{"formula": "orthorhombic Ba₂MgAsSb", "sg": "#36", "case": "(100) surface, 7.1 Å film", "xc": "r2SCAN+rVV10+SOC", "remark": "doubtful: it includes the strain energy of another functional's geometry", "γ_surf [J/m2]": 0.89}
{"formula": "calcite-type FeBO₃", "xc": "hybrid DFT (HSE06)", "calculated widest DOS gap near the Fermi level EF [eV]": 3.603, "calculated gap between the highest occupied and lowest unoccupied levels [eV]": 3.603, "maximum spin magnetic moment on a single atom [Bohr magnetons]": 4.244, "experimental value": "ordered moment 4.7 μB (for Fe, 77 K)"}
{"formula": "orthorhombic Li₂ZrO₃ (lithium zirconium oxide)", "sg": "#65", "case": "(010) surface, 9.5 Å film", "xc": "DFT (PBEsol)", "ionisation energy [eV]": 5.96}
{"formula": "B1 PbS", "case": "Pd replacing Pb, 1 in 16", "xc": "SG4", "substitutional energy [eV]": 2.16}
{"formula": "monoclinic ScSb₃Se₄TeS", "sg": "#6", "xc": "r2SCAN+D3(BJ)", "me* [m₀]": 0.43}
{"formula": "Zr2Ni3CuGa2", "sg": "P3m1", "case": "(11-20) surface, 6.1 Å film", "xc": "DFT (PBEsol)", "electron work function [eV]": 4.50}
{"formula": "monoclinic Ta₂PdS₆ (tantalum palladium sulfide)", "sg": "#12", "xc": "HSE06+D3(BJ)", "formation enthalpy [eV atom⁻¹]": -1.09}
{"formula": "Sc2AlN", "sg": "P63/mmc", "xc": "DFT (r2SCAN)", "electronic density of states near the Fermi level (within about 0.4 eV) [states/eV per atom]": 0.494}
{"formula": "tetragonal Cs₂GeI₄", "sg": "#139", "case": "(100) surface, 14.5 Å film", "xc": "PET-OMat-S+D3(BJ) (machine-learned potential)", "γ_surf [J/m2]": 0.18}
{"formula": "tetragonal CaLaSe₂ (calcium lanthanum selenide)", "sg": "#141", "case": "(001) surface, 14.8 Å film", "xc": "HISS", "remark": "doubtful: it includes the strain energy of another functional's geometry", "γ_surf [J/m2]": 0.48}
{"formula": "orthorhombic BaMg₂S₃ (barium magnesium sulfide)", "sg": "#71", "case": "neutral S-on-Mg antisite, 30-atom cell, from the pure elements", "xc": "DFT (PBEsol)", "defect formation enthalpy ΔHf [eV]": 4.14}
{"formula": "Bi2Te2Se", "sg": "P21/m", "case": "(100) surface, 12.3 Å film", "xc": "hybrid DFT (HSE06)", "calculated band gap [eV]": 0.89, "experimental value": "bulk Bi2Te2Se (R-3m): band gap 0.3 eV"}